| Formula | Case | Theory | Substitutional energy [eV] |
|---|---|---|---|
| perovskite BaSnO3 | selenium replacing tin, 1 out of 8 | r2SCAN | 4.42 |